Within vdW-DF, hexagonal Co6Ge6Ti (P6/mmm) is found to have a density of states within about 0.4 eV of the Fermi energy of 0.932 states/eV per atom.
tetragonal C4OZr8 (P-4m2) (+1.5% biaxial strain in the (001) plane, other dimensions held) was studied in LDA, where its density of states within about 0.4 eV of the Fermi energy equals 0.576 states/eV per atom.
monoclinic O8Pb2V3 (C2/m) (on the lattice of Pb2Ti3O8) was studied in PBEsol, where its density of states within about 0.4 eV of the Fermi energy equals 0.554 states/eV per atom, its electron spin polarization in an energy window around E_F equals 94.79 % and its largest single-site spin moment (m_max) equals 0.824 μB.
Within HSE06, TaNbCo (P4/nbm) is found to have a density of states within about 0.4 eV of the Fermi energy of 0.662 states/eV per atom.
Mg6MnAs2 (P-62c) was studied in HSE06 (remark: not the ground state), where its density of states within about 0.4 eV of the Fermi energy equals 0.295 states/eV per atom, its electron spin polarization in an energy window around E_F equals -43.14 % and its largest single-site spin moment (m_max) equals 4.307 μB.
orthorhombic LiPd3Sr3 (Cmcm) was studied in r2SCAN+SOC, where its density of states within about 0.4 eV of the Fermi energy equals 0.404 states/eV per atom.
Within optB88-vdW, trigonal Nb3S8Ti (P-3m1) (-3% biaxial strain in the (0001) plane) is found to have a density of states within about 0.4 eV of the Fermi energy of 0.460 states/eV per atom.
Within LDA, Pd8CuAuIn6 (I4/mmm) is found to have a density of states within about 0.4 eV of the Fermi energy of 0.355 states/eV per atom.
Within HSE06, NaBa3Ta2O9 (P-3m1) (+5.4% shear strain between [1-100] and [11-20]) is found to have a density of states within about 0.4 eV of the Fermi energy of 0.489 states/eV per atom, a strain energy of 7.186 meV atom⁻¹ and a shear stress component of 3.005 GPa.
trigonal Ni7PtSn8 (P-3m1) was studied in SG4, where its density of states within about 0.4 eV of the Fermi energy equals 0.458 states/eV per atom.
orthorhombic AlSe4W (Pmmm) was studied in r2SCAN, where its density of states within about 0.4 eV of the Fermi energy equals 0.520 states/eV per atom.
Within r2SCAN, tetragonal GeLaMn2Si (I4mm) (no spin) is found to have a density of states within about 0.4 eV of the Fermi energy of 1.237 states/eV per atom.
Zr2CoIn8 (P4/mmm) was studied in r2SCAN, where its density of states within about 0.4 eV of the Fermi energy equals 0.425 states/eV per atom.
monoclinic SeTe2Zn3 (C2/c) was studied in PBEsol, where its density of states within about 0.4 eV of the Fermi energy equals 0.371 states/eV per atom.
Within PBEsol, orthorhombic Au2BiSn (Pmmn) (remark: doubtful) is found to have a density of states within about 0.4 eV of the Fermi energy of 0.369 states/eV per atom.
Within PBEsol, PuFe2Si2 (I4/mmm) (remark: not the ground state) is found to have a density of states within about 0.4 eV of the Fermi energy of 2.131 states/eV per atom and a largest single-site spin moment (m_max) of 4.554 μB.